Calculated properties

RhCoY2 (space group #38) | r2SCAN meta-GGA | net spin moment: 0.0 μB per atom
ZnTiSb (space group #129) | r2SCAN meta-GGA | net spin moment: 0.1 μB per atom
CrNi3Pt4 (space group I4/mmm) | r2SCAN meta-GGA | net spin moment: 0.0 μB per atom
SnAlTi2 (space group #123) | r2SCAN meta-GGA | net spin moment: 0.0 μB per atom